DFT results

Within HISS, oxygen vacancy with 2 incorporated fluorine atoms near the interface of amorphous Al2O3 on amorphous InGaZn4O7 (5.2 Å deep in a-Al2O3, measured from interface 1) (remark: one site in one model; shallow levels aren't counted; includes a wider rearrangement of the stack) is found to have a Fermi-level-independent charge state in the band gap of amorphous InGaZn4O7 of 0.00 e.